In5N2P3 in Imm2 by vdW-DF-cx (remark: doubtful: it includes the strain energy of another functional's geometry) => energy of formation -0.08 eV per atom
Pd8Sn2Bi in C2/m by r2SCAN => volume 17.0 Å³ per atom
Rh2YP2 in P4/nmm by SevenNet-l3i5 (machine-learned potential) (remark: without LO-TO splitting) => top optical phonon 373 cm⁻¹
Ga3Co2 in P-3m1 by SevenNet-0 (machine-learned potential) => lowest optical phonon at the zone centre (negative if imaginary) 114.9 cm⁻¹
Ru3WZr2Si3 in Amm2 by r2SCAN => energy of formation -0.75 eV per atom
GaScGe in Cmcm by HSE06 => calculated band gap 0.00 eV
TaVS4 in P2/c by HSE06 (remark: doubtful: the cells may be in different spin or electronic states, so their differences needn't come from the stated change) => density of states within about 0.4 eV of the Fermi level 0.394 states/eV per atom
SnGaZn2Co2 in Amm2 by MACE-MPA-0 (machine-learned potential) => lowest optical phonon at the zone centre (negative if imaginary) 59.70 cm⁻¹
SnCu3 in P63/mmc by WC (remark: doubtful) => density of states within about 0.2 eV of the Fermi level 0.274 states/eV per atom
ZnMn6GeN2 in P4/mmm by MACE-MPA-0 (machine-learned potential) => energy of formation -0.30 eV per atom
TaSc2C2 in C2/c, -3% biaxial strain in the (001) plane by r2SCAN => lattice constant a 5.418 Å, lattice constant b 9.480 Å, lattice constant c 5.651 Å, density 7.059 g/cm³, mean distance to the nearest neighbour 2.159 Å, shortest distance from C to its first shell of neighbours 2.074 Å
Al4Ga4P5As3 in Pmm2 by PBEsol+D3(BJ) => energy of formation -0.38 eV per atom
TaAu in P4/mmm by OFR2 => volume 17.1 Å³ per atom
Rb4BeAsP in Cm by optB88-vdW (remark: doubtful: it includes the strain energy of another functional's geometry) => energy relative to the R3m order -0.577 meV/atom
CsCl-type rhodium aluminide, +0.75% biaxial strain in the (001) plane by PBEsol => volume 13.4 Å³ per atom
W3MoS7Te in P3m1 by TM (remark: doubtful: it includes the strain energy of another functional's geometry) => energy of formation -0.81 eV per atom